Computed values

Task: estimate the r2SCAN+rVV10 result for ordered In0.75Ga0.25S (space group Pm) (temperature: 300).
Answer: lattice thermal conductivity in its best direction at 300 K by the Boltzmann equation in r2SCAN 7.28 W/(m K), mean lattice thermal conductivity with one isotope of each element at 300 K by the Boltzmann equation in r2SCAN 5.39 W/(m K), share of the heat-carrying phonons' scattering that is by four-phonon collisions at 300 K by the Boltzmann equation in r2SCAN 6.0 %, free path beyond which half of the heat is carried at 300 K by the Boltzmann equation in r2SCAN 88.1 nm, lattice thermal conductivity along a at 300 K by the Boltzmann equation in r2SCAN 3.08 W/(m K) and lattice thermal conductivity along b at 300 K by the Boltzmann equation in r2SCAN 7.28 W/(m K)

Q: What does r2SCAN give for LiSrS (space group P4/nmm)?
A: The energy of formation is -1.55 eV per atom.

Task: estimate the r2SCAN result for rhodium monotelluride (space group P63/mmc).
Answer: ratio of the second-greatest to the greatest of the three principal plasma energies 0.81, share of sunlight that a flat surface absorbs 35 %, plasmonic quality −ε1/ε2 at 1064 nm 0.66, reflectance at 1064 nm 76 % and contrast of the reflectance between polarisations at 1064 nm 16 points

Task: estimate the vdW-DF-cx result for MoSiSe4 (space group P-3m1).
Answer: energy of formation -0.50 eV per atom

Task: estimate the r2SCAN+U result for PtTiO4 (space group I41md).
Answer: density 7.92 g/cm³ and energy above competing phases 16 meV/atom

Task: estimate the r2SCAN with independent particles and G0W0's gap, at 589 nm result for AlSb (space group F-43m).
Answer: birefringence at 589 nm, if that lies below the direct gap 0.000 and refractive index at 589 nm, if that lies below the direct gap 3.55

Task: estimate the r2SCAN result for the (100) surface of Ni3ZnAlGe5 (space group Immm) (no spin).
Answer: surface energy 0.96 J/m²

Task: estimate the r2SCAN result for OsSn2 (space group Cmce).
Answer: net moment 0.00 μB per atom

Q: What does r2SCAN give for indium fluoride (space group R-3c) (remark: or more)?
A: The electrons' least distance to the next band, among the states near their edge is 5.00 eV and the electrons' distance to the next band at their edge is 5.00 eV.

Q: What does r2SCAN give for Ta2CN (space group R3m)?
A: The volume is 11.0 Å³ per atom.

Task: estimate the r2SCAN+rVV10 result for triclinic iridium ditelluride (space group P-1).
Answer: bulk modulus 62 GPa
Measurements on IrTe2 (P-3m1) find a bulk modulus of 132 GPa.

Task: estimate the r2SCAN result for WO3 (space group Fd-3m).
Answer: computed band gap 3.02 eV
As measured, WO3 (phase not stated) has a band gap of 2.8 eV (orthorhombic).